Compound  Space group  Case  Functional  Remark  Result
isolated system of one neutral helium atom and one neutral molybdenum atom  -  most stable electronic state found, E = 0 for the dissociated atoms  scalar-relativistic MP2  not checked against measurements  interaction energy (0.07 Å apart) 9956.1 eV; interaction energy (0.1 Å apart) 5812.7 eV; interaction energy (0.125 Å apart) 4023.0 eV; interaction energy (0.15 Å apart) 2914.6 eV; interaction energy (0.2 Å apart) 1698.6 eV; interaction energy (0.25 Å apart) 1101.6 eV
H-transfer step from adsorbed C2H4 to the Ir(211) surface, C2H4* → CH2CH* + H*  -  -  harmonic transition-state theory on rev-vdW-DF2  this method missed its lab check on barriers  log10 of the forward rate constant in s⁻¹ (200 °C) 10.9; log10 of the forward rate constant in s⁻¹ (300 °C) 11.2; log10 of the forward rate constant in s⁻¹ (400 °C) 11.5; log10 of the backward rate constant in s⁻¹ (300 °C, per site at unit coverages) 7.3; log10 of the reaction probability per collision from the gas (300 °C) 0.0
aqueous cleavage of the Si-O bond of Si(CH2CH2CF3)(OH)2-OSiH3 (a cluster model of a low-k film or a silane's monolayer) by F⁻  -  with 3 extra explicit water molecules and 1 M etchant, via an associative route  r2SCAN-D4/SMD//B3LYP-D4  this method missed its lab check  Gibbs energy barrier at 25 °C (largest rise from the reactants or any minimum reached first) 57.5 kJ/mol; log10 of the Eyring rate per bond in s⁻¹ (25 °C, 1 mol/L of etchant) 2.7
gas-phase reaction MoOF4 + Si(CH3)(OSiH3)3 → MoO(CH3)F3 + SiF(OSiH3)3  -  second reactant: a molecular model of a methyl; surface modeled: a low-k organosilicate  r2SCAN-D4//ωB97X-D3(BJ)  not checked against measurements  reaction enthalpy at 298 K -16.3 kJ/mol
[Au(NH3)(OH)] in water  -  linear, S = 0  ωB97M-V/SMD//B3LYP-D4 with no outer waters  -  intrinsic atomic orbital charge on Au 0.45 e; intrinsic atomic orbital charge on the ammonia ligand 0.25 e; intrinsic atomic orbital charge on the hydroxide ligand -0.70 e; intrinsic atomic orbital charge on the most positive H 0.378 e
CHC adsorbed on Cu(111)  -  -  RPBE//rev-vdW-DF2  the same calculation in rev-vdW-DF2 missed its lab check  formation energy (against CH4(g) and H2(g)) 4.56 eV
aqueous-phase scission of the silicon–oxygen bond in Si(OSiH3)2(OH)-OSiH3 (a molecular model for SiO2) by HF  -  with 3 extra explicit water molecules and 1 M etchant, via an associative route  PBE0-D3(BJ)/SMD//B3LYP-D4  this method missed its lab check  Gibbs energy of the reactant complex relative to the separated reactants (25 °C) 22.2 kJ/mol; Gibbs energy of the first transition state relative to the separated reactants (Si-F forms and 2 H transfers, 25 °C) 63.3 kJ/mol; Gibbs energy of the first intermediate relative to the separated reactants (adduct, 25 °C) 52.0 kJ/mol; Gibbs energy of the second intermediate relative to the separated reactants (adduct, 25 °C) 48.4 kJ/mol; Gibbs energy of the product complex relative to the separated reactants (25 °C) 17.2 kJ/mol
amorphous indium gallium zinc oxide with an atomic ratio of In:Ga:Zn = 1:1:2  -  O atom (bonded to 1 Ga and 2 Zn; 3.40 Å from the defect) at an O vacancy (charge 0; the missing O was bonded to 2 In and 1 Ga; nearest metals In at 2.0 Å, In at 2.4 Å, Ga at 2.6 Å, Zn at 3.1 Å and In at 3.8 Å)  r2SCAN  such values missed their lab check; a learned potential made the glass  quadrupole coupling C_Q of ¹⁷O 4.46 MHz; field-gradient asymmetry η 0.19
zinc selenide (ZnSe)  F-43m, No. 216  APB on (110), offset in-plane from the ideal structure, free-hole density nh = 2×10²⁰/cm³  r2SCAN  -  expansion normal to the fault 0.141 Å
hydroxylated wurtzite ZnO(0001), with 5.6 bridging OH per nm²  -  Cl atom (in Cl3Zr; bonded to Zr, and to Zn of the surface; one of 2 alike) of the adsorbed product of the step O-H* + ZrCl4 → O-ZrCl3* + HCl, coverage 0.92 per nm²  HSE06 ΔSCF on r2SCAN+rVV10 geometries  its lab check passed, but had no case like this; the slab has an unscreened polarization field; the slab's own field lowers the top's lines by roughly 0.2 eV against the substrate's; the product may have lower forms  core-level Cl 2p3/2 binding energy (from the vacuum level of the adsorbate-free surface, calibrated to one measured line) 201.86 eV
splitting of the Ge-Ge bond by HF under aqueous conditions in the GeH(GeH3)F-GeH3 cluster representing germanium  -  with 3 extra explicit water molecules and 1 M etchant, via an associative route  ωB97M-V/SMD//B3LYP-D4  this method missed its lab check; ωB97M-V's barriers for Ge and SiGe are far above those from measured etch rates  gas-phase electronic part of the Gibbs energy barrier at 25 °C 145.4 kJ/mol; continuum solvation part of the Gibbs energy barrier at 25 °C -50.5 kJ/mol; zero-point part of the Gibbs energy barrier at 25 °C 1.2 kJ/mol; thermal enthalpy part of the Gibbs energy barrier at 25 °C 1.9 kJ/mol; entropic (-TΔS) part of the Gibbs energy barrier at 25 °C 46.5 kJ/mol
bare Mo(110)  -  surface Mo atom (bonded to 10 Mo, and to S of the adsorbate; level with the adsorbate-free surface's top heavy atom) beside intact adsorbed thiophene, coverage 0.89 per nm²  r2SCAN ΔSCF on r2SCAN+rVV10 geometries  its lab check passed, but had no case like this; at best metastable, as a reacted form is lower  core-level Mo 3d5/2 binding energy (from the Fermi level, calibrated to one measured line) 227.72 eV; core-level Mo 3d5/2 binding-energy shift (relative to the substrate's own line) -0.17 eV; initial-state part of the Mo 3d5/2 shift (relative to the substrate's own line) -0.04 eV; final-state (screening) part of the Mo 3d5/2 shift (relative to the substrate's own line) -0.13 eV
dissociative attachment process e + MoFCl3 → Cl + MoFCl2⁻ in the gas phase  -  -  CCSD(T)//ωB97X-D3(BJ)  not checked against measurements  thermochemical threshold energy at 0 K 1.15 eV
Ti(NMe2)4 adsorbed on β-Si3N4(0001) with 6.0 OH and 6.0 NH per nm²  -  undissociated, 0.67 molecules/nm²  r2SCAN+rVV10  the surface is metastable, as it has a lower form; at best metastable, as a reacted form is lower in r2SCAN+rVV10  deformation energy of the surface 0.44 eV; deformation energy of the adsorbate 0.22 eV; interaction energy of the deformed adsorbate and surface -1.61 eV; nonlocal dispersion term of the adsorption energy -0.57 eV
Mg-Ti co-doped wurtzite GaN with 8.33% Mg and 8.33% Ti on the cation sites  -  fully relaxed Ga40Mg4Ti4N48 supercell, one special quasi-random structure  PBEsol  the same calculation in r2SCAN+rVV10 missed its lab check  optical permittivity perpendicular to c 6.11; optical permittivity along c 6.40
3C-SiC  F-43m  Zn on Si's site, in its lowest form at each charge  DD-r2SCAN  not checked against measurements  transition level above valence band (-1/-2) 1.51 eV; pressure coefficient of the transition level's height above the valence band (-1/-2) 3 meV/GPa; pressure coefficient of the transition level's depth below the conduction band (-1/-2) -5 meV/GPa
O interstitial at the Σ5 (310)[001] symmetric tilt grain boundary in CsCl-type NiAl  -  Γ = 1/0.78 atoms/nm²  PBEsol  not checked against measurements  segregation energy from an interstitial site in bulk NiAl (negative if bound) (most stable site) -1.88 eV
bcc iron  -  point defect V_Fe, in the most stable geometry along its diffusion pathway  PBEsol  the same calculation in RPBE missed its lab check  isotropic principal value of the elastic dipole (positive if it expands the crystal) -6.0 eV
BCl3⁻ formation through loss of neutral NH3 in DEA to gaseous BCl3(NH3)  -  -  B2GP-PLYP-D3(BJ)//ωB97X-D3(BJ)  not checked against measurements  thermochemical threshold energy at 0 K 0.50 eV
gaseous ZnMe(dmae)  -  name: (2-dimethylaminoethoxo)(methyl)zinc  ωB97X-D3(BJ)  -  Hirshfeld charge on the Zn atom 0.47 e; Hirshfeld charge on the methyl ligand -0.25 e; Hirshfeld charge on the 2-dimethylaminoethoxo ligand -0.22 e
reaction cyclo[C(CHC)CHCHCHCH]* → CHCHCHC(CH)CHC* on Ru(0001) precovered with 2.0 CN per nm²  -  supercell area of 1.02 nm²  optB88-vdW//rev-vdW-DF2  the same calculation in rev-vdW-DF2 missed its lab check on clean surfaces' barriers  activation barrier from the adsorbed reactant 1.06 eV; reverse activation barrier from the adsorbed product 0.45 eV; energy of the transition state less that on the clean surface, both relative to the gas -0.01 eV
SiHCH2CHCH2* → SiCH2CHCH2* + H* on Ni/Si-terminated NiSi(111)  -  -  rev-vdW-DF2  the saddle is mainly another motion than the bond's breaking  Si-H distance in the transition state (breaking bond) 1.57 Å; magnitude of the transition state's imaginary frequency (rigid slab) 104 cm-1; net Bader charge on the adsorbate in the transition state -1.11 e; zero-point correction to the forward barrier -0.07 eV
Mg-Zr co-doped wurtzite AlN with 8.33% Mg and 8.33% Zr on the cation sites  -  (0001)-oriented film at +1% biaxial strain, single Al40Mg4Zr4N48 special quasirandom structure  PBEsol  the same calculation in r2SCAN+rVV10 missed its lab check  electromechanical coupling kt² 16.0 %
bare α-Al2O3(0001)  -  C atom (in C2F3O2; bonded to 3 F and C) of reacted CF3COOH (split into C2F3O2 (on Al) and H (on O)), coverage 0.73 per nm²  r2SCAN on r2SCAN+rVV10 geometries  other products may be lower  Bader charge of C (ground state) 1.77 e
the reaction TiF2* + H* → TiF* + HF* on Al-terminated γ-TiAl(110)  -  -  optB88-vdW//rev-vdW-DF2  this method puts whole depositions too far uphill  reaction energy (each species adsorbed separately) 2.70 eV
amorphous indium gallium zinc oxide with an atomic ratio of In:Ga:Zn = 4:2:3  -  Ga atom (bonded to 5 O at 1.88 to 2.05 Å), no defects, quench #5  r2SCAN with semicore states  such values missed their lab check; a learned potential made the glass  quadrupole coupling C_Q of ⁷¹Ga 10.8 MHz
Hf(OMe)4 adsorbed on Si(100)-(2×1), with one OH and one H on each dimer, and every OH on the same side of the row  -  coverage 0.85 per nm², intact  r2SCAN+rVV10  -  shortest bond from adsorbate Hf to surface O 2.25 Å; shortest hydrogen bond (O-H···O, from the surface's H to the acceptor) 1.78 Å; largest change in Hf-O bond length on adsorption 0.089 Å; largest change in C-O bond length on adsorption 0.028 Å
an isolated pair of neutral Ti and Ta atoms  -  lowest electronic state found, relative to the separate atoms  scalar-relativistic ωB97M-V  not checked against measurements  interaction energy (0.3 Å apart) 9012.4 eV; interaction energy (0.35 Å apart) 6003.9 eV; interaction energy (0.4 Å apart) 4095.6 eV; interaction energy (0.45 Å apart) 2850.9 eV; interaction energy (0.5 Å apart) 2035.7 eV; interaction energy (0.6 Å apart) 1108.4 eV
NaCl-type MgO with 2 Be substituted for Mg per 16 formula units  -  one quasi-random cell, (001) film clamped to the lattice of VN, space group P1, pseudocubic axes a ≤ b, single domain at 0 K and fixed strain  PBEsol  not checked against measurements; r2SCAN+rVV10 missed a lab check of how strain shifts anatase's soft mode; r2SCAN+rVV10 misses the rise in permittivity seen in real (Be,Mg)O films  polarization induced by 1 MV/cm (normal to the film, in the softer sense) 1.08 μC/cm²; energy density stored at 1 MV/cm (normal to the film, in the softer sense) 0.54 J/cm³
amorphous ternary oxide containing indium and gallium in a mole ratio of 3 to 1  -  In atom (bonded to 5 O; to 6 O without the defect; 2.60 Å from the defect) at interstitial H (charge -1; as a hydroxyl; nearest metals In at 2.6 Å, In at 2.7 Å, In at 2.8 Å, In at 2.9 Å and In at 3.1 Å)  LAK on r2SCAN geometries  such values missed their lab check, which had only other elements; a learned potential made the glass; it may ionize in a larger cell; metals trap two of the electrons, and in HSE06 such forms are almost never as stable as charge +1  quadrupole coupling C_Q of ¹¹⁵In 305 MHz
amorphous InGaZnO4 (cooled at 270 K/ps)  -  -  TASK  a learned potential made the glass; not checked against measurements  mean electron effective mass 0.300 m_e
isolated slab with 2 metal-atom layers built from bulk P21/c ZrO2 in the (100) orientation  -  unpassivated  LDA on r2SCAN+rVV10 geometries  not checked against measurements  surface energy (mean of both faces) 1.69 J/m²; energy relative to the bulk monoclinic (P21/c) phase 1460.4 meV per cation; magnitude of the difference between its faces' vacuum levels 0.00 eV